Calculated properties

(101) NiPZr4 surface (space group P4/mcc, #124), 4.1-Å-thick slab by HSE06 → E_vac − EF 3.51 eV
CoPt2Cu (space group I4/mmm), (100) surface, 5.7 Å film by vdW-DF-C09 → E_vac − EF 5.14 eV
MnFe2Al3 (space group P4/mmm), (101) surface, 5.4 Å film by HSE06 (remark: doubtful) → E_vac − EF 4.17 eV
(100) Fe7Mn surface (space group I4/mmm, #139), 5.9-Å-thick slab by PBEsol (remark: doubtful) → E_vac − EF 4.97 eV
(110) Co3Ir2 surface (space group I4/mmm, #139), 7.5-Å-thick slab by LDA → E_vac − EF 5.01 eV
HfS3TeZr (space group Pm, #6), 2D sheet, number of layers: 2 by rev-vdW-DF2 (remark: doubtful) → E_vac − EF 5.15 eV
UPb2 (space group Cmmm), (100) surface, 6.7 Å film by r2SCAN → E_vac − EF 3.82 eV
CuNbPt, film, in (11-20) orientation,, ca. 9 Å thick by PBEsol → E_vac − EF 4.80 eV
Au2AgInSb (space group P3m1), (11-20) surface, 8.6 Å film by HSE06 (remark: doubtful) → E_vac − EF 4.46 eV
Ca3PdIn3Sn2 (space group P-62m), (10-10) surface, 13.1 Å film by PBEsol → E_vac − EF 3.46 eV
Zr4ZnGa (space group P4/mcc), (101) surface, 4.1 Å film by PBEsol → E_vac − EF 3.85 eV
(10-10) Bi2PtSr6 surface (space group P-62m, #189), 22.9-Å-thick slab by optPBE-vdW → E_vac − EF 2.66 eV
(10-10) BPt surface (space group P-3m1, #164), 13.3-Å-thick slab by r2SCAN+SOC → E_vac − EF 5.47 eV
(010) Ca2CuNiSn4 surface (space group Amm2, #38), 6.5-Å-thick slab by LDA → E_vac − EF 3.93 eV
(110) Mn2VZn surface (space group P4/mmm, #123), 8.2-Å-thick slab by EV93 (remark: doubtful) → E_vac − EF 4.36 eV
(100) Al6CoGa2 surface (space group Immm, #71), 8.2-Å-thick slab by HSE06 → E_vac − EF 4.45 eV
InY2Zn, film, in (110) orientation,, t ≈ 8 Å, outermost In atoms replaced with Ga by HSE06 → E_vac − EF 3.64 eV
V2AlC (space group R3m), (11-20) surface, 7.2 Å film by r2SCAN+D3(BJ)-ATM → E_vac − EF 3.74 eV
(100) AgCu surface (space group P4/nmm, #129), 4.3-Å-thick slab by r2SCAN → E_vac − EF 4.17 eV
(110) Ni2Ti3W surface (space group P4/mmm, #123), 8.7-Å-thick slab by SOGGA → E_vac − EF 4.34 eV
AlBaGa3, film, in (100) orientation,, t ≈ 11 Å, outermost Al atoms replaced with Mg by r2SCAN → E_vac − EF 3.29 eV
(110) AlMoNi2 surface (space group P4/mmm, #123), 5.7-Å-thick slab by MS-B86bl → E_vac − EF 4.44 eV
(111) L12 Rh3Ti surface, 13.2-Å-thick slab by HSE06 → E_vac − EF 4.49 eV
(100) Cu2InPd8 surface (space group C2/m, #12), 19.8-Å-thick slab by r2SCAN → E_vac − EF 4.79 eV
(001) BiO4Ru surface (space group P2_1/c, #14), 3.7-Å-thick slab by r2SCAN → E_vac − EF 5.04 eV
SrLaIn (space group P63/mmc), (10-10) surface, 9.7 Å film by LDA → E_vac − EF 3.40 eV
(111) L12 Ir3Ti surface, 6.6-Å-thick slab by LDA → E_vac − EF 5.41 eV
Ta2Mn3Si (space group P63/mmc), (10-10) surface, 8.3 Å film by PBEsol → E_vac − EF 4.61 eV
Sc2AsSe (space group R-3m), (11-20) surface, 7.6 Å film by r2SCAN+SOC → E_vac − EF 3.51 eV
V8Pt, (101) film, about 11 Å thick ({310} on the underlying cubic axes), with Nb for the outermost V by PBEsol → E_vac − EF 3.71 eV
(100) Au2PtY surface (space group I4/mmm, #139), 8.1-Å-thick slab by r2SCAN → E_vac − EF 4.38 eV
Sr2MgAg (space group P4/mmm), (110) surface, 8.3 Å film by PBEsol → E_vac − EF 2.67 eV